Calculated properties

Formula	Case	Functional	Remark	Result
the reaction Ru(chd)* → Ru(cyclo[CH2CHCHCHCHCH])* + H* on Ru(10-15)	chd: 1,3-cyclohexadiene	harmonic transition-state theory on RPBE//rev-vdW-DF2	an adsorbate's ring lies on the surface, and has nearly left its metal	log₁₀(k_−1/s⁻¹), reverse step, per site with θ = 1 for each reacting adsorbate, T = 300 °C 6.3
fluorinated rutile SnO$_{2}$(110) (9.3 F/nm²)	reaction Sn(OiPr)2* + F* + iPrOH(g) → Sn(OiPr)3* + HF(g) at a top Sn atom (originally bonded to 5 O and 1 F), surface area of 1.29 nm² per cell	HSE06-D3(BJ)//r2SCAN+rVV10	not checked against measurements; a state may be metastable; sensitive to the slab's thickness	reaction energy of ligand uptake 0.53 eV
process PH$_{2}$(NiPr$_{2}$)(g) + e⁻ → PH$_{2}$(g) + NiPr$_{2}$⁺(g, rearranged) + 2e⁻	-	B2GP-PLYP-D3(BJ)//ωB97X-D3(BJ)	not checked against measurements	thermochemical onset at 0 K 7.28 eV
cubic La$_{2}$O$_{3}$	interstitial Ar (Ar$_\text{i}$)	r2SCAN with HSE06 band edges	the carriers may be the host's own; a lower state may be missing; r2SCAN misplaces the host's 4f levels; the host's gap may be too narrow; the carriers probably lie mostly on the host's atoms	acceptor level (0/-) above E$_{v}$ 4.46 eV; acceptor level (0/-) below E$_{c}$ 0.46 eV